First-principles data

We ran GGA-PBEsol on the band of the O-H stretch of weakly hydrogen-bonded OH bonded to Si (3 modes per cell) at the reacting site after the step O-H* + HfCl4 → O-HfCl3* + HCl on amorphous SiO2 with 4.1 OH per nm² (1.5 nm² cell) (remark: not checked against measurements; one small patch, and a learned potential made the glass; the product may have lower forms) and found that its surface-normal component of the infrared intensity per cell is 300 km/mol.
When the band of the symmetric Si-H stretch of SiH3 bonded to Ge (mixed with the antisymmetric Si-H stretch of SiH3 bonded to Si; 2 modes per cell) at the reacting site after the step Si2H6(g) → SiH3* + SiH3* (at neighbouring atoms of two dimers in one row (bare Si and bare Ge)) on otherwise H-covered Si(001)-2×1 (2.4 nm² cell) is calculated with GGA-PBEsol (remark: not checked against measurements; the product may have lower forms; rough, from few k-points), the total in-plane IR intensity per cell (both components added) is 190 km/mol.